| Compound | Symmetry | Case | Functional | Remark | Result |
|---|---|---|---|---|---|
| alpha-Al2O3 | R-3c | Ca on Al's site next to La on Al's site, in its lowest form at each charge | DFT-r2SCAN | the supercell may bias an open shell's anisotropy; not checked against measurements | slope of the defect formation energy versus biaxial strain in the (001) plane (tensile positive) for charge state 0 -938 meV/%; strain sensitivity of the defect formation energy under [100] uniaxial tensile stress, signed minimum over orientations (q = 0) -370 meV/%; strain derivative of the defect formation energy for uniaxial stress along [100] (tensile strain positive), charge state 0, maximum over defect orientations -306 meV/% |
| magnesia (MgO) | - | vanadium-on-Mg substitution, most stable configuration of each charge state | DFT-HSE06 | the supercell may bias an open shell's anisotropy; not checked against measurements | lowest (most negative or least positive) strain derivative of the formation energy among defect orientations, (001) biaxial tension, charge state +2, Fermi level at the valence band maximum -34 meV/%; upper bound over defect orientations of the formation energy change per unit tensile biaxial strain in the (001) plane, charge +2, Fermi level at VBM -19 meV/%; strain sensitivity of the defect formation energy under [110] uniaxial tensile stress, signed minimum over orientations (q = +2, Fermi level at VBM) -16 meV/%; formation energy change per unit tensile strain under [110] uniaxial stress, highest value over orientations, q = +2, EF at the valence band maximum -9 meV/% |
| α-quartz SiO2 | P3221 | Sn on Si's site next to interstitial F, in its lowest form at each charge | DD-r2SCAN | the supercell may bias an open shell's anisotropy; not checked against measurements | slope of the defect formation energy versus biaxial strain in the (001) plane (tensile positive) for charge state 0 -179 meV/%; strain sensitivity of the defect formation energy under [100] uniaxial tensile stress, signed minimum over orientations (q = 0) -112 meV/%; strain derivative of the defect formation energy for uniaxial stress along [100] (tensile strain positive), charge state 0, maximum over defect orientations -47 meV/% |
| cassiterite (stannic oxide) | - | vanadium-on-Sn substitution, most stable configuration of each charge state | DFT-r2SCAN | the supercell may bias an open shell's anisotropy; not checked against measurements | strain derivative of the defect formation energy, dE_f/dε, for biaxial tension in the (001) plane, q = -1, EF at the VBM 35 meV/%; dE^f/dε under [100] uniaxial tension, charge state -1, EF = EV 7 meV/% |